| Formula | Space group | Method | Result |
|---|---|---|---|
| Ca3Y3MgSe8 | R-3m | r²SCAN+rVV10 | mean Bader basin volume (Ca) 13.7 Å³; mean Bader basin volume (Y) 15.4 Å³; mean Bader basin volume (Mg) 6.2 Å³; mean Bader basin volume (Se) 36.5 Å³ |
| La4CoSb | P21/m | DFT (r2SCAN) | nearest neighbours (La–Co) 2.50 Å; nearest neighbours (La–Sb) 3.34 Å |
| Tl4OTe | P21/m | r²SCAN+rVV10 | colour CIELAB (L*) 71; colour CIELAB (a*) -3; colour CIELAB (b*) -1; colour CIELAB (C*) 3 |
| MnCrS4 | C2/m | r²SCAN+rVV10 | reflectance (450 nm) 38 %; reflectance (550 nm) 34 %; reflectance (633 nm) 35 %; reflectance (650 nm) 35 % |
| CrMo2Te2Se4 | Pc | r²SCAN+rVV10 | nearest neighbours (Mo–Se) 2.54 Å; nearest neighbours (Cr–Te) 2.67 Å |
| CaIrO3 | Cmcm | DFT (r2SCAN) | elastic constant (C11) 417 GPa; elastic constant (C12) 102 GPa; elastic constant (C13) 77.6 GPa; elastic constant (C22) 239 GPa; elastic constant (C23) 133 GPa; elastic constant (C33) 363 GPa |
| loellingite FeAs2 | - | r²SCAN + SOC | valence spin splitting 0.00 meV; valence spin splitting coefficient α 0.00 eV Å; conduction spin splitting 0.00 meV; conduction spin splitting coefficient α 0.00 eV Å |
| Sc4Zn2In5 | P2/m | DFT (r2SCAN) | plasma frequency 3.78 eV; rms Fermi velocity 4.38 ×10⁵ m/s; resistivity times mean free path 16.1 ×10⁻¹⁶ Ω m²; lowest plasma frequency 2.99 eV; highest plasma frequency 4.67 eV; resistivity times mean free path along best axis 11.5 ×10⁻¹⁶ Ω m² |
| HoPaS4 | P2/m | r²SCAN+rVV10 shifted to the HSE06 gap | refractive index at long wavelengths 2.45; electronic permittivity 6.01; refractive index at 589 nm 2.65; birefringence at long wavelengths 0.292; birefringence at 589 nm 0.353; onset of direct absorption at 1 per μm 2.72 eV |
| RbK2AgO | P4/mmm | r²SCAN+rVV10 | electrons per atom (filled shells, O 2p) 5.4; band centre from the valence band top (filled shells, O 2p) -0.54 eV |
| CsLi2Br2Cl | Cmcm | r²SCAN + SOC | valence spin splitting 0.00 meV; valence spin splitting coefficient α 0.00 eV Å; conduction spin splitting 0.00 meV; conduction spin splitting coefficient α 0.00 eV Å |
| NiCrO4·H2O | C2/c | r²SCAN+U | mean Bader charge (Ni) 1.44 e; mean Bader charge (Cr) 2.22 e; mean Bader charge (O) -0.99 e; mean Bader charge (H) 0.65 e |
| Ca2Ir3PtSn4 | P-4m2 | DFT (r2SCAN) | formation energy -0.56 eV per atom |
| Ti3Zn2Al | P4/mmm | DFT (r2SCAN) | largest spin moment within a sphere 0.74 μB |
| La3FeGaS7 | P63 | DFT (r2SCAN) | electrons per atom (filled shells, La 5d) 1.7; electrons per atom (filled shells, La 4f) 0.2; band centre from the valence band top (filled shells, La 4f) -2.32 eV; electrons per atom (filled shells, Fe 3d) 6.4; band centre from the valence band top (filled shells, Fe 3d) -3.24 eV; electrons per atom (filled shells, Ga 4s) 0.9 |
| Ra2HgSn | Fm-3m | DFT (r2SCAN) | calculated least direct gap with spin-orbit coupling 0.35 eV |